First-principles data

formula & functional & remark & log10(kd/s⁻¹) for desorption at 200 °C & log10(kd/s⁻¹) for desorption at 300 °C & log10(kd/s⁻¹) for desorption at 400 °C \\
\hline
C2H4/Ni2Al3(10-11) (Al-terminated) & detailed balance with unit sticking on optB88-vdW//rev-vdW-DF2 & the same calculation in rev-vdW-DF2 missed its lab check on binding energies & -1.1 & 1.9 & 4.1 \\
cyclo[CH2CH2CH2CH2CH2CH2CH2CH2]* on Al/Cu-terminated η2 CuAl (001) (cell axes b < c < a) & detailed balance with unit sticking on optB88-vdW//rev-vdW-DF2 & the same calculation in rev-vdW-DF2 missed its lab check on binding energies & 9.1 & 10.3 & 11.1 \\